{"compound": "α-quartz SiO₂", "system": "interstitial iron, charge +1, spin 3/2, about C2 symmetry, nucleus: Si with 4 O at 1.60 to 1.65 Å, 3.25 Å from the atom with the most spin, mean of 2 alike", "method": "r2SCAN on HSE06 geometries", "spin density integrated over the atom's Voronoi cell [electrons]": 0.001}
{"compound": "O vacancy in a-InGaZnO₄ (quench rate 270 K/ps)", "system": "168-atom model no. 8, E_F = E_CBM, chemical potential from ½O₂", "method": "DD-PBE0", "remark": "a learned potential made the glass; not checked against measurements; corrected for the glass's own relaxation", "formation energy of the most favorable site in the +2 charge state [eV]": 3.34}
{"compound": "bare a-HfO₂ slab", "system": "etch step *HfBr3 + HBr(g) → *HfBr3-Br + H (on 1 O) (HBr splitting its H-Br bond; once the site has reacted with 3 HBr), periodic surface cell, 1.19 nm² in area", "method": "HSE06-D3(BJ)//r2SCAN+rVV10", "remark": "not checked against measurements; one patch of a glass that a learned potential made", "initial-state adsorption energy E_ads (negative values indicate binding) [eV]": -0.35}
{"compound": "bare Ru(0001)", "system": "surface Ru atom (bonded to 9 Ru, and to C of the adsorbate; level with the adsorbate-free surface's top heavy atom) beside intact adsorbed CF3, coverage 0.99 per nm²", "method": "r2SCAN on r2SCAN+rVV10 geometries", "ground-state Bader charge of Ru [e]": 0.07, "final-state Bader charge of Ru, including the core-hole charge [e]": -0.24}